Formula, Space group, Functional, Result, measured
Ca15HgO16, Im-3m, r2SCAN, net spin moment 0.00 Bohr magnetons per atom, -
GeNiP, P2₁/c, r2SCAN, enthalpy of formation -0.28 eV atom⁻¹, -
F₆NbTl, R3̄, HSE06, computed E_gap 4.98 eV, -
AlP, P42/mnm, HSE06, computed lowest direct bandgap 2.56 eV, AlP (F-43m): smallest direct gap 3.56 eV (300 K)